DFT results

Q: What does optB88-vdW//rev-vdW-DF2 give for Ir(COD)(Cp)(ads) → Ir(cyclo[CCHCHCHCH])(COD)(ads) + H(ads) on Ir(100) (cod: 1,5-cyclooctadiene) (remark: the same calculation in rev-vdW-DF2 missed its lab check)?
A: The reaction barrier measured from the adsorbed reactant is 0.27 eV and the apparent activation energy relative to the gas-phase reactant is -1.45 eV.

Task: estimate the r2SCAN+rVV10//rev-vdW-DF2 result for the reaction Ru(chd)(CO)3* → Ru(cyclo[CH2CHCHCHCHCH])(CO)3* + H* on Al-terminated RuAl(100) precovered with 1.9 CH3CH(CH2)CH3 per nm² (1.61 nm² cell, chd: 1,3-cyclohexadiene) (remark: the same calculation in rev-vdW-DF2 missed its lab check on clean surfaces' barriers).
Answer: reaction barrier measured from the adsorbed reactant 1.15 eV